DFT results

- Bi2 C1 Se1 (Cm, monoclinic): SevenNet-l3i5 (machine-learned potential) (remark: doubtful: this method may have relaxed the cell to another structure than the given one) volume 22.2 Å³/atom